We ran RPBE on Ta at the Σ13 (510)[001] symmetric tilt grain boundary in bcc Mo (one solute atom per 0.76 nm²) (remark: the same calculation in r2SCAN missed its lab check) and found that its solute binding energy at the most stable site relative to a substitutional site in bulk Mo, negative if bound is -0.35 eV.